Calculated properties

Task: estimate the r²SCAN result for W substituting for Mo in Ta2Mo (space group C2/m) (1 in 12).
Answer: cell parameter a 9.839 Å, b-axis lattice constant 4.534 Å, cell parameter along the c axis 5.615 Å, mean distance between the dopant and its 8 nearest neighbours 2.784 Å and relative variation of the volume per atom 0.050 %

Task: estimate the HSE result for substitutional lead on the antimony site in SbTi3 (space group I4/mmm) (1/9 substitution) (remark: doubtful).
Answer: energy of substitution 0.97 eV

Q: What does v2-sregTM give for substitutional ruthenium on the aluminum site (site 1 of 3) in ZrGa2-type Al2Ti (dopant: Ru, 6.25%)?
A: The density of electronic states g(E) within roughly 0.4 eV on either side of the Fermi level is 0.562 states/eV per atom.

Q: What does vdW-DF2 give for a (110) film of NbO (about 10 Å thick, with Sb for the outermost Nb)?
A: The work function Φ is 4.18 eV.

Task: estimate the r²SCAN result for SrCa2Ga (space group P4/mmm).
Answer: cell parameter a 3.789 Å, cell parameter along the c axis 10.02 Å, volumetric mass density 2.742 g/cc, average nearest-neighbor distance ⟨dNN⟩ 3.349 Å and shortest nearest-neighbor distance 3.202 Å

Q: What does GGA-PBEsol give for MoNi2Pt (space group Pnma)?
A: The density of electronic states g(E) within roughly 0.4 eV on either side of the Fermi level is 0.794 states/eV per atom.

Q: What does GGA-PBEsol give for substitutional lithium on the gallium site in AgAu5Ga (space group P4/mmm) (1/4 substitution)?
A: The density of electronic states g(E) within roughly 0.4 eV on either side of the Fermi level is 0.305 states/eV per atom.

Q: What does WC give for a (110)-oriented surface of Bi2HgSn (space group Fm-3m) (slab thickness = 13.5 Å) (remark: doubtful: it includes the strain energy of another functional's geometry)?
A: The specific surface energy is 0.41 J/m^2.